Calculated properties

| Crystal | Space group | Method | Largest electro-optic tensor element r_ij [pm/V] | Largest EO figure of merit n³r [pm/V] | Largest n³r divided by the dielectric constant along the field [pm/V] |
|---|---|---|---|---|---|
| InCuSiSe₄ | I4̄ | r2SCAN and r2SCAN+rVV10 | 5.27 | 109 | 10.9 |